CuMg$_2$(AsO$_4$)$_2$ (P-1), 600 K
functional: r²SCAN
ω at 50% κ$_{ph}$ accumulation: 72 cm^-1
ω at 90% κ$_{ph}$ accumulation: 211 cm^-1

K$_5$AuO$_2$Te (P4/mmm)
functional: r2SCAN+rVV10
K root mean square displacement (1D RMSD) at 298 K: 0.152 Å
Au root mean square displacement (1D RMSD) at 298 K: 0.110 Å
O root mean square displacement (1D RMSD) at 298 K: 0.123 Å
Te root mean square displacement (1D RMSD) at 298 K: 0.130 Å

La$_3$YV$_4$O$_{16}$ (C222), 300 K
functional: r²SCAN
ω at 50% κ$_{ph}$ accumulation: 60 cm^-1
ω at 90% κ$_{ph}$ accumulation: 155 cm^-1

scandium tellurate (P321), 300 K
functional: r²SCAN
a-axis lattice thermal conductivity: 6.9 W/mK
lattice thermal conductivity along the b axis: 6.9 W/mK
lattice thermal conductivity along [001]: 7.9 W/mK

BIT (Pc)
functional: r²SCAN
remark: signs depend on the cell's orientation
piezoelectric constant e$_{31}$: -2.38 C/m²
piezoelectric constant e$_{32}$: -3.71 C/m²
piezoelectric constant e$_{33}$: -5.17 C/m²
piezoelectric constant e$_{35}$: 0.14 C/m²

LaBiS$_3$ (P2$_1$/m), holes
functional: HSE06 + spin-orbit coupling
thermoelectric power at 300 K and a carrier density of 1e+18 cm⁻³: 567 μV/K
thermoelectric power at 300 K and a carrier density of 1e+19 cm⁻³: 371 μV/K
thermoelectric power at 300 K and a carrier density of 1e+20 cm⁻³: 192 μV/K
thermoelectric power at 300 K and a carrier density of 1e+21 cm⁻³: 39 μV/K

Co$_3$NiSi$_8$ (Pm-3m)
functional: r²SCAN
Co root mean square displacement (1D RMSD) at 298 K: 0.060 Å
Ni root mean square displacement (1D RMSD) at 298 K: 0.064 Å
Si root mean square displacement (1D RMSD) at 298 K: 0.066 Å

SrAlSiN$_3$ (P2$_1$), 300 K
functional: r²SCAN
a-axis lattice thermal conductivity: 19 W/mK
lattice thermal conductivity along the b axis: 19 W/mK
lattice thermal conductivity along [001]: 18 W/mK

Ga$_4$TeSe$_3$ (P6$_3$mc), 300 K
functional: r2SCAN+rVV10
median v$_g$ (heat carriers, highest-κ direction): 1.6 km s⁻¹
τ$_{median}$ of heat carriers along the axis of largest κ: 40 ps

BiScS$_2$ (P1)
functional: r2SCAN+rVV10 and r2SCAN
remark: signs depend on the cell's orientation
piezoelectric constant e$_{31}$: 0.49 C/m²
piezoelectric constant e$_{32}$: 0.33 C/m²
piezoelectric constant e$_{33}$: 1.68 C/m²
piezoelectric constant e$_{34}$: 0.01 C/m²
piezoelectric constant e$_{35}$: -0.07 C/m²
piezoelectric constant e$_{36}$: -0.01 C/m²

CuGa$_5$S$_8$ (P-42m)
functional: r²SCAN
constant-volume specific heat capacity at 298 K: 0.465 J g⁻¹ K⁻¹

SrMg$_2$P$_2$ (P-3m1), 600 K
functional: r²SCAN
lattice thermal conductivity κ$_L$: 3.6 W/mK
lattice thermal conductivity κ$_l$ in the absence of isotopic disorder: 3.6 W/mK
phonon thermal conductivity κ$_{ph}$ in grains of size 100 nm: 2.6 W/mK
lattice contribution to the thermal diffusivity: 2.1 mm²/s
C$_V$/V: 1.74 MJ/(m³ K)
heat-capacity-weighted mean anharmonic linewidth relative to frequency (%): 2.5

Co2(OH)3Cl (C2/m)
functional: r2SCAN+U
avg. on-site spring constant k of Co: 174 N/m
avg. on-site spring constant k of O: 400 N/m
avg. on-site spring constant k of H: 280 N/m
avg. on-site spring constant k of Cl: 60 N/m

MnP2S6 (C2), at 300 K
functional: r2SCAN+rVV10
frequency at 50% cumulative lattice thermal conductivity for 100 nm grains: 71 cm^-1
frequency at 90% cumulative lattice thermal conductivity for 100 nm grains: 149 cm^-1

HgZnS$_2$ (P-4m2)
functional: HSE06 + spin-orbit coupling
carrier concentration n = p in the undoped material at 900 K: 2.1e+15 cm⁻³

YTiPt$_6$ (P4/mmm)
functional: r²SCAN
electrical resistivity along the a axis at 300 K: 17 μΩ·cm
ρ$_c$(300 K): 16 μΩ·cm